r2SCAN+rVV10 gives Th2PTe (R-3m, rhombohedral) a net moment of 0.00 μB/atom.
r2SCAN+U predicts that NiScO2 (R-3m, rhombohedral) has a net moment of 0.00 μB/atom.
r²SCAN predicts that Ba2NiPdO5 (P-1, triclinic) has a net moment of 0.00 μB/atom.
r²SCAN predicts that SrCaS2 (Fd-3m, cubic) has a net moment of 0.00 μB/atom.